{"compound": "hexagonal Zr₄InSbN₂", "space_group": "P6̄m2", "method": "DFT-r2SCAN", "interband ε2 (3 eV)": 13, "interband ε2 (5 eV)": 7.1}